RPBE gives the point defect Hf_Zr in ZrCo2 (space group Fd-3m) (12.5% Hf doping) a N(E) within ~0.4 eV of E_F of 1.246 states/eV per atom.
DFT (LDA) predicts that the (0 0 1) face of rocksalt yttrium mononitride (12.1 Å thick) (remark: doubtful: it includes the strain energy of another functional's geometry) has an E_surf of 1.27 J/m^2.
DFT (r2SCAN) predicts that the (1 1 0) face of rutile-type zinc difluoride (13.6 Å thick) has an E_surf of 0.58 J/m^2.
DFT (PBE) gives the (11-20) face of LaY (space group P-6m2) (5.3 Å thick) a vacuum work function of 2.88 eV.
DFT (PBE) predicts that VPtNi (space group Imm2) has an average volume per atom of 13.1 Å³ per atom.
DFT (PBE) gives the point defect N_C (site 2 of 2) in 4H-silicon carbide (space group P63mc) (on 1 of 16 sublattice sites) (remark: doubtful) a total spin moment per cell of 0.187 μ_B and a largest atomic spin magnetic moment of 0.012 μ_B.
DFT (PBEsol) predicts that the neutral point defect In_Sc (site 3 of 3) in Sc5InN6 (space group P2/m) (24-atom supercell, referenced to the pure elements) (remark: doubtful: it includes the strain energy of another functional's geometry) has an E_form of 4.52 eV.
DFT (PBE) predicts that the (0 1 0) face of Hf4ZrC2N3 (space group Imm2) (6.9 Å thick) has an E_surf of 1.55 J/m^2.
optB88-vdW predicts that CoNi (space group R-3m) has a N(E) within ~0.2 eV of E_F of 1.137 states/eV per atom, a mean Fermi speed of 3.304 10⁵ m/s, a spin polarization near the Fermi level of -72.42 % and a largest atomic spin magnetic moment of 1.584 μ_B. Experimentally, CoNi (Fm-3m) has an ordered moment of 1.8 μB (for Co, neutron diffraction).
DFT (PBEsol) predicts that a neutral C vacancy in rock-salt NbC (space group Fm-3m) (54-atom cell) has a N(E) within ~0.4 eV of E_F of 0.390 states/eV per atom.
DFT (r2SCAN) gives the point defect Cu_Zn (site 2 of 2) in MgZnO2 (space group P3m1) (on 1 of 8 sublattice sites) a total spin moment per cell of 1 μ_B and a largest atomic spin magnetic moment of 0.619 μ_B.
DFT (r2SCAN) gives the (110) surface of zinc-blende InSb (space group F-43m) (7.0 Å film) an E_vac − E_VBM of 4.81 eV. Measurements on it find an ionisation energy of 4.77 eV (single crystal, (110) face, photoelectric threshold).
DFT (PBEsol) predicts that the neutral point defect N_C in Hf4C3N (space group Pm-3m) (32-atom simulation cell) has a N(E) within ~0.4 eV of E_F of 0.190 states/eV per atom.
AM05 predicts that Zn2SO (space group P-4m2) has a Debye temperature Θ_D from the average sound velocity of 367.8 K.
MACE-MPA-0 (machine-learned potential) predicts that ScLaBiFeO6 (space group R3) (remark: not the ground state) has a G_Hill of 52.73 GPa, a Hill-averaged Young's modulus of 136.5 GPa, a single-crystal elastic constant C11 of 239.9 GPa, a single-crystal elastic constant C12 of 122.0 GPa, a single-crystal elastic constant C13 of 66.17 GPa and a single-crystal elastic constant C33 of 112.2 GPa.
DFT (PBE) predicts that ScTaPb4 (space group F222) has an average volume per atom of 25.1 Å³ per atom.
rev-vdW-DF2 predicts that a sheet of CoSO (space group P3m1) (2 layers) has a N(E) within ~0.2 eV of E_F of 1.158 states/eV per atom.
HSE06@PBE gives zinc germanate (Zn2GeO4) (space group I-42d) a calculated lowest direct band-gap energy E_dir of 3.865 eV. Measurements on Zn2GeO4 (willemite, R-3) find a band gap of 4.6 eV.
DFT (PBEsol) gives a neutral Pt vacancy (11-fold site) in Pt2Si (space group P31m) (27-atom cell) a N(E) within ~0.4 eV of E_F of 0.192 states/eV per atom.
DFT (PBEsol) predicts that Na8Ti3SnO12 (space group C2) has a mass per unit volume of 3.929 g/cm³, an average nearest-neighbor distance of 2.084 Å, a lattice parameter a of 5.368 Å, a unit cell dimension b of 9.306 Å, a c of 10.96 Å and a β (conventional cell) of 99.81 degrees.
HSE06@PBE predicts that a thin (11-20)-oriented layer of GaAlN2 (t ≈ 8 Å, outermost Ga atoms replaced with In) has an electron affinity of 3.68 eV.
DFT (PBEsol) predicts that MgHf2O5 (space group Cmcm) has a G_Hill of 66.55 GPa, a Hill-averaged Young's modulus of 175.4 GPa, a Poisson's ratio (Hill) of 0.318, a polycrystalline P-wave velocity of 5.835 km s⁻¹ and a polycrystalline shear wave velocity of 3.013 km s⁻¹.
DFT (r2SCAN) gives the (11-20) face of magnesium silicon nitride (MgSiN2) (space group P3m1) (7.7 Å thick) an E_vac − E_VBM of 4.94 eV.
DFT (LDA) predicts that NbWSe3Te (space group P3m1) (remark: doubtful) has a N(E) within ~0.4 eV of E_F of 0.446 states/eV per atom.